Calculated properties

With PBE (216 sites) and PyCCE, we obtain for the diamond NV⁻ colour centre with strain components of (+0.5, +0.5, 0)% at a ¹³C concentration of 2.4% a nuclear memories per centre of 0.847, a Ramsey time T2* of 0.587 µs and a Hahn-echo time T2 of 0.423 ms.